Fe9Ti7O24 (space group P1)
functional: r2SCAN+U
remark: the magnetic order is undecided
total magnetic moment per atom: 0.7 μ_B/atom

Cu<sub>12</sub>OsO<sub>16</sub>P<sub>3</sub> (space group Cm, no. 8)
functional: r2SCANh
total magnetic moment per atom: 0.0 μ_B/atom

ZrV2Al4 (space group I4/mmm)
functional: DFT-r2SCAN
total magnetic moment per atom: 0.0 μ_B/atom

W<sub>8</sub>Ba<sub>7</sub>LiO<sub>32</sub> (space group I-4, no. 82)
functional: DFT-r2SCAN
remark: the magnetic order is undecided
total magnetic moment per atom: 0.0 μ_B/atom

GaFeMn<sub>14</sub> (space group Cmmm, no. 65)
functional: DFT-r2SCAN
total magnetic moment per atom: 0.5 μ_B/atom

CoFeMn<sub>2</sub> (space group F-43m, no. 216)
functional: DFT-r2SCAN
remark: the magnetic order is undecided
total magnetic moment per atom: 1.1 μ_B/atom

Gd<sub>3</sub>As<sub>2</sub>Te (space group P-3m1, no. 164)
functional: r2SCAN+rVV10
remark: the magnetic order is undecided
total magnetic moment per atom: 0.0 μ_B/atom

SnMg<sub>2</sub>SiP<sub>4</sub> (space group I-4, no. 82)
functional: DFT-HSE06
total magnetic moment per atom: 0.0 μ_B/atom

GeI<sub>2</sub>Br (space group C2/m, no. 12)
functional: r2SCAN+rVV10
total magnetic moment per atom: 0.0 μ_B/atom

UNi2Ge2 (space group I4/mmm)
functional: r2SCAN+rVV10
total magnetic moment per atom: 0.0 μ_B/atom

YLuO<sub>3</sub> (space group P6<sub>3</sub>/mmc, no. 194)
functional: DFT-r2SCAN
total magnetic moment per atom: 0.0 μ_B/atom

orthorhombic perovskite lanthanum vanadite
functional: r2SCAN+U+rVV10
total magnetic moment per atom: 0.0 μ_B/atom

IrMn<sub>3</sub>Hf<sub>2</sub> (space group R-3m, no. 166)
functional: DFT-r2SCAN
remark: the magnetic order is undecided
total magnetic moment per atom: 0.0 μ_B/atom

Nb<sub>2</sub>SiC (space group P6<sub>3</sub>/mmc, no. 194)
functional: DFT-r2SCAN
total magnetic moment per atom: 0.0 μ_B/atom

Ba6Ca7 (space group C2/m)
functional: DFT-r2SCAN
remark: the magnetic order is undecided
total magnetic moment per atom: 0.0 μ_B/atom

Zn<sub>16</sub>Ge<sub>15</sub>SiAs<sub>8</sub>P<sub>24</sub> (space group P1, no. 1)
functional: r2SCANh
total magnetic moment per atom: 0.0 μ_B/atom

SnAsTe<sub>3</sub> (space group R3m, no. 160)
functional: rev-vdW-DF2
total magnetic moment per atom: 0.0 μ_B/atom

NaRbO (space group P4/nmm, no. 129)
functional: r2SCAN+rVV10
total magnetic moment per atom: 0.0 μ_B/atom

GaBe<sub>2</sub>CuS<sub>4</sub> (space group I-4, no. 82)
functional: DFT-HSE06
total magnetic moment per atom: 0.0 μ_B/atom

In<sub>16</sub>Ca<sub>7</sub>SrO<sub>32</sub> (space group P-43m, no. 215)
functional: r2SCANh
total magnetic moment per atom: 0.0 μ_B/atom

Mg<sub>3</sub>SeS<sub>2</sub> (space group P-3m1, no. 164)
functional: r2SCAN+rVV10
total magnetic moment per atom: 0.0 μ_B/atom

BiMnO<sub>5</sub>As (space group P-1, no. 2)
functional: DFT-HSE06
total magnetic moment per atom: 0.0 μ_B/atom

YAg8Ga7Te8S8 (space group P1)
functional: HSEsol
total magnetic moment per atom: 0.0 μ_B/atom

Bi<sub>3</sub>AsS<sub>6</sub> (space group P2<sub>1</sub>/m, no. 11)
functional: DFT-r2SCAN
total magnetic moment per atom: 0.0 μ_B/atom

Zr<sub>2</sub>HfN<sub>3</sub> (space group P-3m1, no. 164)
functional: r2SCAN+rVV10
total magnetic moment per atom: 0.0 μ_B/atom

Zn3N2 (space group Ia-3)
functional: DFT-r2SCAN
total magnetic moment per atom: 0.0 μ_B/atom

SbAsTeSe2 (space group R3m)
functional: rev-vdW-DF2
total magnetic moment per atom: 0.0 μ_B/atom

Al<sub>4</sub>FeTh (space group Cmcm, no. 63)
functional: DFT-r2SCAN
total magnetic moment per atom: 0.0 μ_B/atom

SnIn<sub>2</sub>Te<sub>4</sub> (space group I-4, no. 82)
functional: r2SCAN+rVV10
total magnetic moment per atom: 0.0 μ_B/atom

ZnLaSbO (space group P4/nmm, no. 129)
functional: r2SCAN+rVV10
total magnetic moment per atom: 0.0 μ_B/atom

ordered HgTe<sub>0.75</sub>S<sub>0.25</sub> (space group P-43m, no. 215)
functional: r2SCAN+rVV10
total magnetic moment per atom: 0.0 μ_B/atom

defect chalcopyrite HgIn2Te4 (space group I-4)
functional: r2SCAN+rVV10
total magnetic moment per atom: 0.0 μ_B/atom